{"compound": "α-cristobalite SiO2(101) with 4.9 Si-CH3 per nm²", "system": "etch step (*O)3Si(CH3) + HF(g) + HF(g) → (*O)2SiF(CH3) + *OH + HF(g) (HF breaking the Si-O back bond, with a second HF as the proton's relay), 1.63 nm² cell", "method": "HSE06-D3(BJ)//r2SCAN+rVV10", "remark": "not checked against measurements", "total binding energy of the two coadsorbed reactants relative to the free molecules and surface (negative if bound) [eV]": -0.86, "energy of reaction for infinitely separated reactants and products [eV]": 0.62, "ΔE on going from isolated reactants to isolated products at the preferred site among those tested [eV]": -0.35, "final-state energy relative to the separated reactants (products still adsorbed) [eV]": 0.45}
{"compound": "NH2/NH-terminated a-Si3N4 (4.3 NH2 nm⁻², 4.3 NH nm⁻²)", "system": "etch step (*N)3SiF + HF(g) + H2O(g) → (*N)2SiF2 + *NH + H2O(g) (HF breaking the Si-N back bond, with H2O as the proton's relay), 1.16 nm² slab cell, reaction at the Si with starting bonds of 1.61 Å to F and 1.74, 1.74 and 1.75 Å to N, of which the 1.74 Å one is cleaved", "method": "HSE06-D3(BJ)//r2SCAN+rVV10", "remark": "not checked against measurements; one patch of a glass that a learned potential made; one site of one small amorphous model; the surface is metastable, as it has a lower form", "total binding energy of the two coadsorbed reactants relative to the free molecules and surface (negative if bound) [eV]": -1.51}
{"compound": "H-terminated Ge(111) (one H per surface Ge atom)", "system": "etch step (*Ge)GeF3 + HF(g) + HF(g) → *GeH + GeF4(g) + HF(g) (HF breaking the last Ge-Ge back bond, with a second HF as the proton's relay; once the site has reacted with 2 HF), in-plane cell area of 1.25 nm²", "method": "HSE06-D3(BJ)//r2SCAN+rVV10 with a ωB97M-V cluster correction", "remark": "not checked against measurements", "total binding energy of the two coadsorbed reactants relative to the free molecules and surface (negative if bound) [eV]": -0.81}
{"compound": "(100)-oriented Si0.5Ge0.5 with every surface dimer passivated as Si–OH and Ge–H, on alternate sides of the dimer row", "system": "etch step (*GeH)(*Si)2Si(OH) + H2O(g) + H2O(g) → (*Si)2Si(OH)2 + *GeH2 + H2O(g) (H2O breaking the Si-Ge dimer bond, with a second H2O as the proton's relay), attack on the 2.47 Å bond of Si, initial distances to O, Si, Si and Ge of 1.66, 2.35, 2.36 and 2.47 Å respectively, 1.22 nm² slab cell", "method": "rev-vdW-DF2//r2SCAN+rVV10", "remark": "not checked against measurements; one random arrangement of the alloy", "total binding energy of the two coadsorbed reactants relative to the free molecules and surface (negative if bound) [eV]": -1.28, "energy of reaction for infinitely separated reactants and products [eV]": -0.93, "final-state energy relative to the separated reactants (products still adsorbed) [eV]": -1.25, "energy required to desorb the volatile reaction product [eV]": 0.32}
{"compound": "a-Si2N2O with coverages of 1.7 nm⁻² for NH2, 3.4 nm⁻² for OH and 3.4 nm⁻² for NH", "system": "etch step (*NH)2(*O)Si(OH) + HF(g) + HF(g) → (*NH)2(*O)SiF + HF(g) + H2O(g) (HF replacing OH, with a second HF as the proton's relay), Si center, neighbors before reaction O (1.62 Å), O (1.66 Å), N (1.70 Å) and N (1.73 Å), scission of the 1.62 Å bond, 1.18 nm² cell", "method": "HSE06-D3(BJ)//r2SCAN+rVV10", "remark": "not checked against measurements; one patch of a glass that a learned potential made; one site of one small amorphous model; the surface is metastable, as it has a lower form", "total binding energy of the two coadsorbed reactants relative to the free molecules and surface (negative if bound) [eV]": -1.60}
{"compound": "3/4-ML F-covered GaN(0001) (ML = one F per top Ga)", "system": "etch step *GaF + *N + HF(g) + H2O(g) → *GaF-F + *N-H + H2O(g), where F is shared with Ga (HF splitting its H-F bond over GaF and N, with H2O as the proton's relay), initial d(N–Ga) = 1.95, 1.97, 1.98, 1.99 Å at one N site, 1.05 nm² supercell", "method": "ωB97M-V//r2SCAN+rVV10", "remark": "not checked against measurements; other bonds change too; the polar slab has an unscreened field", "total binding energy of the two co-adsorbed molecules before reaction (negative if bound) [eV]": -3.13}